First-principles data

| Compound | Space group | System | Method | Result |
|---|---|---|---|---|
| Cd1 F2 S2 Sr2(104) surface | P4_2/nmc, no. 137 | - | r²SCAN | E_vac − E_VBM 4.21 eV |
| Al3 Ga2 Li1 O8(110) surface | P4_332, no. 212 | - | r²SCAN | E_surf 1.82 J/m2 |
| Cu6Mg3Zn4Al4Se16 | P1 | - | r²SCAN | ion-clamped dielectric constant (r²SCAN) 6.59 |
| ThNiCu2 | R-3m | (11-26) surface, no spin | r²SCAN | vacuum work function 3.48 eV |
| O4 Ti1 W1(10-3) surface | P2/m, no. 10 | - | r2SCAN+U | ΔE_H* (anion site) -0.12 eV |
| Ca15 K1 Sb8 | P4mm, no. 99 | - | r2SCAN+rVV10 | V/N 31.7 A^3/atom |
| Be1 Pb26 S27 | R3m, no. 160 | - | r²SCAN | net magnetization 0.00 μB/atom |
| Ir3 Re1(20-21) surface | P6_3/mmc, no. 194 | - | r²SCAN | vacuum work function 5.36 eV |
| Ir8 O30 Rb15 Sc7 | C2/m, no. 12 | - | HSE | net magnetization 0.00 μB/atom |
| Hg3 Na2 Y2 | P4/mmm, no. 123 | - | r2SCAN+rVV10 | G 15 GPa; Young modulus 37 GPa |
| Mg8 N40 Rh1 Ti31 | P4/m, no. 83 | - | r²SCAN | ΔEf -1.74 eV/atom |
| MgSbTe3 | R3m | - | r²SCAN | ΔEf -0.34 eV/atom |